Task: estimate the PBE result for Zr(TeO3)2 in P21/c.
Answer: formation energy -1.80 eV atom⁻¹

Q: What does r2SCAN+rVV10 give for CdBa$_{2}$Sb$_{2}$ in Ibam?
A: The formation energy is -1.07 eV atom⁻¹.